Cs4Ca4AsPSb2 (Aem2)
functional: DFT-HSE06
calculated E$_{g}$: 2.22 eV

Ca$_{2}$ZnNSb (P2$_{1}$/m)
functional: N12-SX
calculated E$_{g}$: 0.67 eV

Cr$_{3}$Au (Pm-3n)
functional: DFT-PBEsol
calculated E$_{g}$: 0.00 eV

C4H5N3O5 (P-1), at 1 GPa
functional: r2SCAN+D3(BJ)
calculated E$_{g}$: 2.73 eV

NaICl$_{2}$ (P6$_{3}$/mmc)
functional: evGW@r2SCAN
calculated E$_{g}$: 5.07 eV

AgCu3 (C2/m), +2.4% biaxial strain in the (001) plane, other dimensions held
functional: DFT-HSE06
calculated E$_{g}$: 0.00 eV

HfO$_{2}$ (Pbcn)
functional: DFT-HSE06
calculated E$_{g}$: 6.40 eV
measured: HfO2 (phase not stated): band gap 6.0 eV (gate oxide)

GdGa$_{2}$Sb (P4/mmm)
functional: DFT-PBEsol
calculated E$_{g}$: 0.00 eV

Zn2Cd2SSeTe2 (Amm2), (001)-plane biaxial strain: -0.8%
functional: DFT-PBEsol
calculated E$_{g}$: 0.43 eV

Nb$_{2}$Mn$_{2}$FeAl (Cmcm)
functional: HISS
calculated E$_{g}$: 0.00 eV

IrPtAg$_{2}$Al$_{4}$ (P4mm), +3% strain along the [100] axis, no transverse cell relaxation
functional: DFT-HSE06
calculated E$_{g}$: 0.00 eV

W$_{3}$MoSe$_{4}$Te$_{4}$ (Cm), -1% uniaxial deformation along [100]
functional: rev-vdW-DF2
calculated E$_{g}$: 0.80 eV